According to r2SCAN, cubic CsRbCd$_{2}$Br$_{6}$ [Fm-3m] has a shear modulus (Hill average) of 13.83 GPa, a Young's modulus (Hill average) of 35.88 GPa, a highest zone-centre vibration of the computed cell of 185.7 cm⁻¹, a Poisson's ratio (Hill average) of 0.298, a longitudinal speed of sound in a polycrystal of 3.252 km/s and a transverse speed of sound in a polycrystal of 1.746 km/s.
According to RPBE, tetragonal HfZrSi$_{2}$O$_{8}$ [I-4m2] has a volume of 11.3 Å³/atom.
At the PBE level, the (100) surface of α-cristobalite-like CO2 [P41212] (6.1 Å film) shows a mean distance to the nearest neighbour of 1.291 Å, a distance between the film's outermost nuclei of 7.056 Å and a shortest distance between two atoms of 1.186 Å.
At the PBEsol level, In3Ga3SbP5 [P31m] shows a formation energy of -0.23 eV/atom.